Calculated properties

Task: estimate the LAK on r²SCAN geometries result for GaN (space group P6_3mc) doped with 6.1×10²⁰ cm⁻³ of Te replacing 1.39% of the N atoms (periodic neutral impurities, r2SCAN lattice of the undoped host, spin-orbit coupling neglected) (remark: not checked against measurements).
Answer: Fermi level above the conduction band edge (undoped host with as many electrons in jellium) 0.931 eV

Task: estimate the RPBE on r²SCAN geometries result for Ru on Ni's site in amorphous Ni60Nb40 (mean over sites) (remark: not checked against measurements; a learned potential made the glass; only 2 sites gave a value).
Answer: substitution energy (against bulk Ru and bulk Ni) 0.17 eV

Q: What does r²SCAN+rVV10 give for the reaction Al-O + H2O → Al-OH + H-O of one molecule with one Al-O bond in Al3O3N (amorphous) (for one 1.74 Å bond between the attacked Al (bound to 3 O, 1 N) and the leaving O (bound to 3 Al, at 117° and 126° to the bond), selected for a low-energy transition state) (remark: this method missed its lab check on reaction energies; a learned potential made the glass; other bonds change too; the search is unsure in glasses with a metal; the attacked bond doesn't fully break)?
A: The free energy of reaction (each gas at 1 bar, 25 °C) is 0.66 eV, the free energy of reaction (each gas at 1 bar, 400 °C) is 1.33 eV and the free energy of reaction (each gas at 1 bar, 900 °C) is 2.17 eV.

Task: estimate the r2SCAN result for an O atom (bonded to 2 Ga and 1 Zn; 3.60 Å from the defect) at interstitial H (charge -1; as a hydroxyl; nearest metals Ga at 2.5 Å, Ga at 2.5 Å, Zn at 2.9 Å, Ga at 3.0 Å and Ga at 3.2 Å) in amorphous gallium zinc oxide with an atomic Ga:Zn ratio of 2:1 (remark: not checked against measurements; a learned potential made the glass; metals trap two of the electrons, and in HSE06 such forms are almost never as stable as charge +1; includes a lasting rearrangement of the glass; without the cell's charged background, about 0.2 eV higher per unit of positive charge; with the core hole its sign may differ).
Answer: initial-state O 1s binding-energy shift (relative to its element's mean in the defect-free film) -0.11 eV and initial-state O 1s binding-energy shift (relative to the same atom without the defect) -0.07 eV

Q: What does RPA@PBEsol//r²SCAN+rVV10 give for CF2 adsorbed on bare monoclinic HfO2(-111) (coverage 0.76 per nm², intact) (remark: not checked against measurements; at best metastable, as a reacted form is lower in r2SCAN+rVV10)?
A: The adsorption energy (negative if bound) is -1.58 eV.

Task: estimate the transition-state theory on PBE0-D3(BJ) result for the gas-phase reaction SiH4 + HF → SiH3F + H2 (remark: not checked against measurements; the barrier from the reactants' complex may be much higher).
Answer: log10 of the rate per molecule in s⁻¹ under 100 Pa of the co-reactant (200 °C) -9.4, log10 of the rate per molecule in s⁻¹ under 100 Pa of the co-reactant (300 °C) -7.0 and log10 of the rate per molecule in s⁻¹ under 100 Pa of the co-reactant (400 °C) -5.3

Task: estimate the rev-vdW-DF2 result for solid Zr(C5H5)(NMe2)2Cl (molecular crystal, space group P21/c, Z = 4 in the primitive cell, hypothetical structure based on the Ti analogue).
Answer: mean Zr-Cl bond length 2.478 Å, mean Zr-N bond length 2.040 Å, mean Zr-C bond length 2.526 Å, shortest intermolecular Cl-H contact 2.64 Å, shortest intermolecular H-H contact 2.12 Å and shortest intermolecular C-H contact 2.71 Å

Task: estimate the ωB97M-V//ωB97X-D3(BJ) result for gaseous Ru(CO)(NH3)⁺ (quartet, cation of: ammine(carbonyl)ruthenium) (remark: a ground state's spin is unsure).
Answer: electronic energy of the doublet relative to the quartet 0.13 eV

Task: estimate the rev-vdW-DF2 result for N(CH3)2 bound to the silicon-terminated (10-11) face of hexagonal-phase MoSi2.
Answer: net Bader charge on the adsorbate -0.76 e, work function change on adsorption (one adsorbate per 1.07 nm²) -0.93 eV and highest harmonic wavenumber of the adsorbate 3036 cm-1

Task: estimate the B3LYP-D4/C-PCM result for the second transition state in the aqueous cleavage of the Si-O bond of Si(OH)3-OSi(OH)3 (a cluster model of SiO2) by acid hydrolysis with H3O⁺ (1 further explicit water, etchant at 1 mol/L, associative path; at this point: Si-O breaks and H transfer).
Answer: Si-O distance (bond to the leaving group) 2.218 Å and magnitude of the imaginary frequency 126 cm-1

Q: What does HSE06 + transition-state theory with a kT/h prefactor give for a regular O atom near the interface of amorphous Al2O3 on amorphous In3GaZn2O8 (3.2 Å into the amorphous Al2O3 from interface 2, total charge +1, reaction: O-H → H on another O, sought towards the channel's middle) (remark: one path at one site in one model; the bonds that change differ from those named; the products have a lower arrangement; not checked against measurements)?
A: The log10 of the zero-point-corrected reverse rate per second (at 125 °C) is 1.0 and the log10 of the zero-point-corrected reverse rate per second (at 400 °C) is 6.1.

Q: What does r2SCAN give for an In atom (bonded to 4 O; to 5 O without the defect; 2.62 Å from the defect) at an O vacancy (charge 0; the missing O was bonded to 2 In and 1 Ga; nearest metals Ga at 1.8 Å, In at 2.1 Å, In at 2.6 Å, In at 3.1 Å and In at 3.2 Å) in amorphous In-Ga-Zn-O (In:Ga:Zn = 10:1:1) (remark: such values missed their lab check, which had only other elements; a learned potential made the glass; it may ionize in a larger cell; the sign means little, as η is near 1)?
A: The quadrupole coupling C_Q of ¹¹⁵In is -223 MHz and the field-gradient asymmetry η is 0.95.

Q: What does harmonic transition-state theory on r²SCAN+rVV10//rev-vdW-DF2 give for the dissociation of adsorbed Ir(acac)3 into adsorbed Ir(CH3C(O)CC(CH3)O)(acac)2 and adsorbed H on Ir(111) (acac: acetylacetonate) (remark: the same calculation in rev-vdW-DF2 missed its lab check on barriers)?
A: The log10 of the forward rate constant in s⁻¹ (200 °C) is 9.6, the log10 of the forward rate constant in s⁻¹ (300 °C) is 10.3, the log10 of the forward rate constant in s⁻¹ (400 °C) is 10.8, the log10 of the backward rate constant in s⁻¹ (300 °C, per site at unit coverages) is -0.8 and the log10 of the reaction probability per collision from the gas (300 °C) is 0.0.

Task: estimate the RPBE//rev-vdW-DF2 result for the reaction HI* + O* → OH* + I* on Si-terminated MnP-type RhSi(011) (axes b < a < c) (remark: not checked against measurements).
Answer: reaction energy (each species adsorbed separately) -2.33 eV

Task: estimate the DLPNO-CCSD(T)/CBS//B3LYP-D4 plus ωB97M-V/SMD solvation result for the reaction HF + GeH2(OH)(GeH3) → GeH4 + GeH2F(OH) in aqueous solution (undissociated solutes at 1 mol L⁻¹ in pure water, no explicit solvent molecules) (remark: checked against only a few measurements; the continuum hydrates HF too weakly).
Answer: Gibbs energy of reaction at 25 °C -41.9 kJ/mol

Task: estimate the HSE06 on r²SCAN+rVV10 geometries result for AlN:Sc (layered hexagonal, planarity enforced, 25% of cation sites, adjacent (0001) planes filled sequentially) (relaxed lattice, Al36Sc12N48 simulation cell) (remark: not checked against measurements).
Answer: highest filled level relative to the wurtzite phase's (aligned at the anions) 0.97 eV and lowest empty level relative to the wurtzite phase's (aligned at the anions) 0.61 eV

Task: estimate the scalar-relativistic MP2 result for an isolated pair of neutral Si and Sn atoms (lowest electronic state found, spin-unrestricted) (remark: unlike r2SCAN's).
Answer: net number of unpaired spins (0.5 Å apart) 0.00 and net number of unpaired spins (2 Å apart) 0.00

Q: What does RPBE on rescaled r²SCAN geometries give for one Cl atom captured by the Ni monovacancy in nickel monosilicide (space group Pnma) (Cl coordination: 5 Ni + 1 Si, one Si shifted from Si site to Ni site, includes vacancy creation, reference states: gaseous Cl2 for Cl, pure element for removed Ni) (remark: not checked against measurements)?
A: The solution energy (without zero-point energy) is 4.73 eV and the solution energy (with zero-point energy from r2SCAN) is 4.76 eV.

Q: What does LAK + Boltzmann transport with a constant mean free path give for Lu5Pb3 (space group P63/mcm) (geometry optimized at the r²SCAN level) (remark: the same calculation in r2SCAN missed its lab check)?
A: The apparent carrier density from the size of the mean Hall coefficient at 295 K is 0.969 ×10²² cm⁻³ and the Hall mobility at 295 K per nm of mean free path is 1.58 cm²/(V s).

Q: What does PBEsol on r²SCAN geometries give for the N knock-on in silicon nitride (β-Si3N4 structure, on a threefold axis, bonded to 3 Si, 182-atom cell at 0 K, kicked along [-0.73 0.22 0.51 1], 40° from pointing at a bonded neighbour, on a line that passes 0.4 Å from the Si atom 4.3 Å ahead, one trajectory after a recoil of 15.7 eV) (remark: not checked against measurements)?
A: The energy stored in the relaxed damage is 5.68 eV.

Q: What does HSE06//r²SCAN+rVV10 give for the removal of one surface atom as SO2(g) on monolayer MoS2, after adsorbing 8.6 O per nm² (1.40 nm² cell) (remark: not checked against measurements; a rebuilt layer, which a real surface needn't reach; an upper bound)?
A: The removal energy (at the easiest site found, with any ligands taken from the surface) is 0.09 eV.

Q: What does rev-vdW-DF2 give for an ordered monolayer of the thiol C10H5F17S (R-SH → RS* + H*, R = 1H,1H,2H,2H-perfluorodecyl, H* on a surface anion) on bare (001)-oriented monoclinic WO3 surface (surface density 1.84 molecules per nm², 1 in each cell) (remark: this kind of calculation missed its lab check; such tilts were far too large; protons moved, so the layer isn't quite the equation's product)?
A: The tilt of the tails from the surface normal is 63 degrees.

Task: estimate the r2SCAN result for an O atom (bonded to 3 In and 1 Zn; 3.45 Å from the defect) at an O vacancy holding two H (charge +2; as one H on metal and a hydroxyl; the missing O was bonded to 2 In, 1 Ga and 1 Zn; nearest metals In at 1.6 Å, Ga at 2.4 Å, In at 2.5 Å, Zn at 2.8 Å and In at 3.7 Å) in amorphous In-Ga-Zn-O (In:Ga:Zn = 4:1:1) (remark: such values missed their lab check; a learned potential made the glass; the sign means little, as η is near 1).
Answer: quadrupole coupling C_Q of ¹⁷O 1.37 MHz and field-gradient asymmetry η 0.96

Task: estimate the r2SCAN result for a F interstitial defect (F_i) in c-boron nitride (lowest-energy structure on the migration pathway) (remark: depends on the cell's size; not checked against measurements).
Answer: lowest principal value of the elastic dipole (positive if it expands the crystal) (charge +1, Fermi level at the valence band top) 9.4 eV, middle principal value of the elastic dipole (positive if it expands the crystal) (charge +1, Fermi level at the valence band top) 12.4 eV and highest principal value of the elastic dipole (positive if it expands the crystal) (charge +1, Fermi level at the valence band top) 55.9 eV